Simulation summary

[r2SCAN+rVV10] single Co adatom on Mo(110) with W in a quarter of its top layer (remark: functionals disagree on its spin; the added element's arrangement is assumed): shortest distance to an Mo atom at the transition state of the lowest-barrier hop = 2.40 Å, transition-state height above the clean surface's topmost atom, for the lowest-barrier hop = 1.92 Å, Bader charge at the saddle point for the most favorable hop = -0.13 e, abs(μ_spin) on the adatom (Hirshfeld, easiest-hop saddle) = 2.03 μ_B